r²SCAN gives an O atom (bonded to 1 In and 2 Zn; 2.94 Å from the defect) at interstitial H (charge -1; as H on metal; nearest metals Zn at 1.7 Å, Zn at 1.9 Å, In at 2.2 Å, Zn at 2.7 Å and Ga at 3.5 Å) in amorphous InGaZnO_x (In/Ga/Zn molar ratio 1/1/2) (remark: such values missed their lab check; a learned potential made the glass; usually not the lowest form at this charge) a quadrupole coupling C_Q of ¹⁷O of 4.73 MHz and a field-gradient asymmetry η of 0.38.

r2SCAN+rVV10 on r2SCAN geometries gives cleavage through a sheet of Pb on Si sites in the (111) plane of Si (space group Fd-3m) (1.95 Pb per nm² or 1 per 4 primitive cells of the plane, neutral cell, cut between atomic planes 2.36 Å apart) (remark: not checked against measurements) a change in the rigid work of separation per Pb atom (from the pure crystal's) of -0.64 eV, a peak traction (in rigid separation, estimated at r2SCAN's peak opening) of 21.3 GPa and a relative change in the peak traction (from the pure crystal's, estimated at r2SCAN's peak opening) of -6.4 %.